Computed values

crystal, space group, case, functional, volume [Å³ per atom]
Co2Ni2VGe, "P3m1, #156", pressurized to 5 GPa, PET-MAD-S 1.6 (machine-learned potential), 11